DFT results

compound; case; theory; remark; (+/−) defect level below the bottom of the conduction band [eV]
F_O defect in a-In-Ga-Zn-O with a cation ratio of In:Ga:Zn = 2:2:1; O site, originally CN = 3 with r(O–In) = 2.05, 2.13, 2.16 Å; HSE06; "a learned potential made the glass; not checked against measurements; one site in one model; includes a lasting rearrangement of the glass"; -0.25